First-principles data

Compound  Symmetry  System  Functional  Remark  Result
Ge3S2Se2Te2  P3m1  -  rVV10  -  bulk modulus B_0 37 GPa
AlInPBi  Pmm2  -  PET-MAD-S 1.6 (machine-learned potential)  -  E_f -0.2 eV atom⁻¹
dicobalt nitride (Co2N)  Pnnm  -  PET-OMAD-S (machine-learned potential)  without LO-TO splitting  highest-frequency Γ mode without LO–TO splitting 649 cm^-1
Sc3LaS4  Pm-3m  -1.5% biaxial strain in the (001) plane  HSE06 hybrid DFT  without LO-TO splitting  highest-frequency Γ mode without LO–TO splitting 413 cm^-1